Sm$_{3}$Fe$_{4}$ThO$_{12}$ (samarium iron thorium oxide) (Pm, No. 6) | HSE06 (remark: 4f levels left out) | calculated bandgap energy: 0.00 eV